Ir substituting for Zr (Ir_Zr) in baddeleyite (ZrO2) (charge -1, atom: O with 3 Zr at 2.07 to 2.13 Å, 2.9 Å from the defect) was studied in r²SCAN, where its QTAIM atomic charge of O in the ground state equals -1.30 e and its Bader charge difference Δq of O (defective minus pristine crystal) equals 0.06 e.
Within HSE06 at r2SCAN's lattice, the Al–F complex (Al_Ga–F_i) in GaN (charge +1, Cs symmetry, local vibrational mode: the 2nd highest of 7) (remark: may lie within the host's longitudinal optical band) is found to have a harmonic frequency of 775 1/cm.
Within transition-state theory on optB88-vdW//r2SCAN+rVV10, the reaction [C6H13S]* + Mo(CO)6 → [C6H13S]Mo(CO)5* + CO at a full inhibitor layer of hexanethiol (bound by HexSH → C6H13S* + ½ H2; 6.1 per nm²) on bare W(110) slab (A = 1.48 nm², P = 10 Pa) (remark: not checked against measurements; a higher saddle may lie on the way; from a constrained structure, not a true saddle; the top may be a constrained point on the way into the layer; with estimated vibrations) is found to have an Arrhenius activation energy for reaction from the adsorbed state (250 °C) of 3.20 eV, a log10(k/s⁻¹) from the adsorbed state at 250 °C of -20.9, a log kb (base 10, backward reaction, s⁻¹) at 250 °C of 7.9 and a decadic logarithm of the reaction probability per incident molecule at 250 °C of -35.1.
Within PW6B95-D3(BJ)//ωB97X-D3(BJ), the gas-phase oxidative addition Rh(MeCp) + Si2H6 → Rh(MeCp)(SiH3)2 (remark: the same calculation in ωB97M-V missed its lab check on transition metals' reaction enthalpies) is found to have an enthalpy change of the reaction at 298 K of -216.7 kJ/mol.
Within HSE, an O vacancy near the interface of amorphous Al2O3 on β-Ga2O3(-201) (3.3 Å into the β-Ga2O3 from interface 1, total charge 0, reaction: the O vacancy + H2 → 2 H on its cations) (remark: one path at one site in one model; not checked against measurements) is found to have a relative energy of the final state (zero: separated neutral site and H2 gas molecule) of 0.63 eV.
Within ωB97M-V//ωB97X-D3(BJ), gaseous CF3C(O)CF2 (remark: not checked against measurements) is found to have an adiabatic ionisation potential (AIP) of 9.50 eV.
the product complex of the gas-phase silylation ZrCl4 + SiHCl3 → Zr(SiCl3)Cl3 + HCl (singlet) was studied in ωB97X-D3(BJ), where its entropy with respect to the infinitely separated reactants (298 K, 1 bar) equals -140.0 J/(mol K), its bond length d_Zr–Cl of the additional bond between the two reacting species equals 2.74 Å, its Mayer bond order of the additional Zr–Cl bond between the two reactants equals 0.39 and its total Hirshfeld charge of the reactant 1 fragment equals -0.06 e.
The band of the bend of OH bonded to Si (the higher in wavenumber of 2 such; one mode per cell) at the reacting site before the step O-H* + O-SiH3* → (O)2SiH2* + H2 (earlier: SiH3(NiPr2) binds at O-H and loses NiPr2 as HNiPr2) on OH-terminated amorphous SiO2 (4.1 OH nm⁻²) (cell area 1.5 nm²) was studied in rev-vdW-DF2 (remark: such values missed their lab check in r2SCAN+rVV10; one small patch, and a learned potential made the glass), where its harmonic vibrational frequency equals 1108 1/cm.
the reaction Ta((CH3)3CN)(N(CH3)2)2(NH2)* → Ta((CH3)3CN)(N(CH3)2)2(NH)* + H* on N-terminated ε-TaN(10-11) was studied in r2SCAN+rVV10//rev-vdW-DF2 (remark: the same calculation in rev-vdW-DF2 missed its lab check), where its forward barrier Ea,fwd, referenced to the adsorbed reactant equals 0.93 eV.
Within GGA-PBEsol, platinum cluster containing 2 atoms, supported on silver(111) (lowest-lying isomer found, unreacted with the support) (remark: the same calculation in r2SCAN+rVV10 missed its lab check; the program warned about an electronic state) is found to have a cluster binding energy per atom with respect to atoms in vacuum (> 0 if bound) of 4.61 eV.
N on O's site in amorphous In-Ga-Zn oxide (In:Ga:Zn = 5:1:3) (at an O site originally bonded to Ga at 1.92 Å, Zn at 2.14 Å, In at 2.26 Å, In at 2.28 Å) was studied in DD-PBE0 (remark: a learned potential made the glass; not checked against measurements, and a related check on crystals missed; a single hole may be bound too weakly; one site in one model), where its (+/0) donor level below the conduction band equals 0.39 eV, its (0/-) acceptor level below the conduction band equals 1.49 eV, its (+/0) donor level above the valence band equals 2.46 eV and its (0/-) acceptor level above the valence band equals 1.36 eV.
Sc in an interstitial position (Sc_i) in Si (total magnetic moment 0 μB for q = +3 and 1 μB for q = +2) was studied in HSE, where its ΔQ (+3/+2) equals 0.75 amu^½ Å and its maximum atomic displacement between charge states +3 and +2 equals 0.04 Å.
Within ωB97X-D3(BJ), gaseous Zr(CF3)Cl3 (name: trichloro(trifluoromethyl)zirconium) is found to have a distance between Zr and C of 2.277 Å, a Zr–Cl distance (center to ligand) of 2.307 Å, a bond angle ∠(C–Zr–Cl) of 106 ° and an angle Cl-Zr-Cl of 113 °.
SiH3OCH(CH2N(CH3)2)(CH3)* → dmap* + SiH3* on Ni(111) (dmap: 1-dimethylamino-2-propoxide) was studied in RPBE//rev-vdW-DF2 (remark: the path may rise further; it probably has a faster way to split; only an estimate, as no saddle converged; further bonds break past the saddle), where its ETS − E(gas-phase reactant) equals 0.36 eV.
D513 Cu2Al3(11-20) roughened by a half-monolayer strip of its own atoms between two straight steps (step-step distance approx. 14.2 Å, in-plane cell area 142 Å²) was studied in r2SCAN + Boltzmann transport (remark: this method missed its lab check on pure metals), where its non-specularity 1 − p of electron scattering (0 if specular) equals 0.619, its surface-scattering contribution to the resistivity–thickness product per surface, thick-film limit, averaged over current directions equals 17.58 μΩ cm nm, its thick-film resistivity increase times thickness per surface for current along [0001], parallel to the steps equals 21.33 μΩ cm nm and its thick-film resistivity increase times thickness per surface for current along [1-100], perpendicular to the steps equals 13.80 μΩ cm nm.
Within r²SCAN, an O atom (bonded to 2 In and 1 Ga; 3.88 Å from the defect) at an O vacancy (charge +2; the missing O was bonded to 2 Ga and 1 Zn; nearest metals Ga at 1.9 Å, Zn at 1.9 Å, Ga at 2.0 Å, Zn at 3.2 Å and Zn at 3.3 Å) in a-InGaZnO4 (cooling rate 3 K/ps) (remark: not checked against measurements; a learned potential made the glass; without the cell's charged background, about 0.2 eV higher per unit of positive charge; with the core hole its sign may differ) is found to have an initial-state oxygen 1s core-electron binding energy minus its mean value in the film without defects of -0.07 eV and an initial-state chemical shift of the O 1s XPS binding energy from the same atom's defect-free value of 0.19 eV.